Simulation summary

PBEsol run on tetragonal (P42/nmc) HfO2 with Sc on 6.25% of the cation sites and compensating vacancies on 1.56% of the O sites, clamped to the polar phase's (111) plane at +3% biaxial strain, in its own lowest orientation, one quasi-random Hf30Sc2O63 cell (remark: not checked against measurements; the tetragonal cell is distorted, and is tetragonal only on average) finished: calculated band-gap energy (counting any defect levels) = 4.0 eV
HSE06 on r2SCAN+rVV10 geometries run on polar Pca2₁ Hf0.5Zr0.5O2 containing Ba on 6.25% of cation sites together with compensating O-site vacancies on 3.12% of O sites, zero stress, one Hf15Zr15Ba2O62 special quasirandom structure (SQS) (remark: not checked against measurements) finished: calculated band-gap energy (counting any defect levels) = 5.3 eV
HSE06 on r2SCAN+rVV10 geometries run on rutile TiO2 supercell (8 formula units) with 1 Al substituting for Ti and 1 F for O, lowest-energy configuration found, (101) film coherently strained to SnO2, space group P1 (remark: not checked against measurements; for one orientation of the dopants) finished: calculated band-gap energy = 3.8 eV
HSE06 on r2SCAN+rVV10 geometries run on wurtzite GaN containing 41.7 at.% scandium relative to total cations, biaxially strained (-3%) (0001) film, single Ga28Sc20N48 SQS, coherent polarization reversal through the layered hexagonal phase finished: calculated band-gap energy (at the transition state) = 3.4 eV
HSE06 on r2SCAN+rVV10 geometries run on monoclinic P21/c HfO2 with 3.12% cation-site Ba doping and 1.56% of O sites vacant for charge compensation, epitaxially strained to the (111) plane of the polar phase at +1% biaxial strain, in its own lowest-energy orientation, single Hf31BaO63 SQS (remark: not checked against measurements) finished: calculated band-gap energy (counting any defect levels) = 5.6 eV
LDA run on wurtzite GaN containing 8.33 at.% indium relative to total cations, (0001) film, εxx = εyy = +1%, single SQS cell (Ga44In4N48) (remark: the same calculation in HSE06 missed its lab check) finished: calculated band-gap energy (counting any defect levels) = 1.8 eV
HSE06 on r2SCAN+rVV10 geometries run on rutile TiO2 with 1 Al for Ti and 1 interstitial H in 8 formula units, lowest arrangement found, (101) film clamped to the lattice of IrO2, space group P1 (remark: not checked against measurements; for one orientation of the dopants) finished: calculated band-gap energy = 3.8 eV
r2SCAN run on wurtzite AlN containing 41.7 at.% scandium relative to total cations, (0001) film, εxx = εyy = 0%, single SQS cell (Al28Sc20N48) (remark: the same calculation in HSE06 missed its lab check) finished: calculated band-gap energy (counting any defect levels) = 3.6 eV